Formula & Symmetry & Case & Functional & Remark & Result \\
\hline
Mo$_{3}$WS$_{2}$Se$_{6}$ & Cm & -3% biaxial strain in the (100) plane & r²SCAN+D3(BJ) & - & hole effective mass (harmonic mean over directions) 1.221 m0; ΔE vs. the undeformed cell 29.03 meV atom⁻¹; average of the two in-plane principal stresses (tension taken as positive) -8.155 GPa \\
HfLa$_{2}$GeO$_{7}$ & Cm & at 5 GPa & DFT-PBE & doubtful & hole effective mass (harmonic mean over directions) 3.590 m0 \\